First-principles data

We ran WC on mercury on the indium site (site 3 of 3) in tetragonal Au4In5Sn3 [No. 121] (doped with 10% mercury) and found that its density of states within about 0.4 eV of the Fermi level is 0.344 states/eV per atom. When hexagonal Zr2BiAs [No. 194] is calculated with EV93, the density of states within about 0.4 eV of the Fermi level is 0.350 states/eV per atom. We ran DFT-r2SCAN on a neutral F vacancy in MgCrF6 [P312] (24-atom cell, from the pure elements) and found that its defect formation energy is 2.85 eV. We ran DFT-PBEsol on BaOsBiO6 [P312] and found that its density of states within about 0.4 eV of the Fermi level is 0.403 states/eV per atom, its spin polarisation near the Fermi level is 37.68 % and its largest spin moment on one atom is 0.513 μB. When a (100) slab of monoclinic Mg4NiO5 [No. 12] (d_slab = 8.6 Å) is calculated with r2SCAN+rVV10 (remark: doubtful: it includes the strain energy of another functional's geometry), the surface energy is 3.62 J/m². When LiCdTi2Al2Ga2 [Fmm2] is calculated with DFT-r2SCAN, the density of states within about 0.4 eV of the Fermi level is 0.360 states/eV per atom and the energy of mixing from CdTiAlGa and LiTiAlGa in the Pmm2 structure is 2.765 meV/atom. We ran DFT-PBEsol on Pb2SnSTe2 [P3m1] and found that its volume is 29.8 Å³ per atom. We ran r2SCAN+SOC on Sn substituting for Zr in K2ZrTaO6 [Fm-3m] (1 in 4) and found that its substitution energy is 5.86 eV. We ran r2SCAN+D3(BJ) on a neutral tantalum-on-vanadium antisite defect in rhombohedral Ta2V3Mo [No. 166] (24-atom simulation cell, with respect to the elemental phases) and found that its defect formation energy is 0.56 eV. We ran optB88-vdW on the (010) surface of Sr2LuBiO6 [P21/c] (5.9 Å film) and found that its electron affinity is 3.62 eV. We ran BEEF-vdW on a (100) slab of tetragonal Ni3In [No. 139] (d_slab = 5.7 Å) (remark: doubtful: it includes the strain energy of another functional's geometry) and found that its surface energy is 1.58 J/m². We ran DFT-HSE06 on a neutral zinc-site vacancy (4-fold site) in tetragonal La2Cu4Zn3Ga [No. 115] (30-atom simulation cell, with respect to the elemental phases) (remark: doubtful: it includes the strain energy of another functional's geometry) and found that its defect formation energy is 0.90 eV. When a (11-20) slab of rhombohedral Pt2PdGe4 [No. 166] (d_slab = 4.0 Å) is calculated with DFT-HSE06, the calculated band gap is 0.00 eV. When a neutral copper-site vacancy (next to 4 Ag and 8 Cu) in orthorhombic Ag6Cu5Al [No. 38] (calculated in a cell of 36 atoms) is calculated with BEEF-vdW, the density of states within about 0.4 eV of the Fermi level is 0.305 states/eV per atom. We ran SOGGA on orthorhombic LaYCu2Hf4N8 [No. 38] and found that its energy of formation is -1.50 eV per atom. When AgCuTl2Cl6 [I4/mmm] is calculated with PBEsol+DMFT, the largest lasting moment of a d shell in the paramagnet is 0.010 μB, the largest instantaneous moment of a d shell is 0.316 μB and the mass enhancement of the quasiparticles is 1.001. We ran r2SCAN+SOC on a neutral native calcium interstitial in monoclinic CaIn2SnTe4 [No. 10] (calculated in a cell of 32 atoms) and found that its density of states within about 0.4 eV of the Fermi level is 0.342 states/eV per atom. When TiV2N [P4/nmm] is calculated with PET-MAD-S 1.6 (machine-learned potential), the volume is 11.6 Å³ per atom. We ran DFT-PBEsol on rhombohedral Sr4Pb4S4TeSe3 [No. 160] and found that its mean electron mass is 0.22 electron masses. We ran DFT-HSE06 on a (100) slab of tetragonal CaCu2GeS4 [No. 121] (d_slab = 14.5 Å) and found that its mean distance to the nearest neighbour is 2.303 Å, its distance between the film's outermost nuclei is 14.35 Å and its shortest distance between two atoms is 2.209 Å. We ran HSE12s on rhombohedral Sr2RhZn [No. 160] and found that its calculated band gap is 0.00 eV. We ran DFT-PBEsol on a (11-20) slab of rhombohedral LaNi2In [No. 166] (d_slab = 4.4 Å) and found that its work function is 3.89 eV. We ran DFT-PBEsol on a (11-20) slab of rhombohedral Mn2ZnC [No. 160] (d_slab = 8.4 Å) and found that its mean distance to the nearest neighbour is 2.051 Å, its distance between the film's outermost nuclei is 7.044 Å and its shortest distance between two atoms is 1.847 Å. When a (110) slab of cubic MgRuNiAl [No. 216] (d_slab = 12.6 Å) is calculated with DFT-r2SCAN, the work function is 4.38 eV.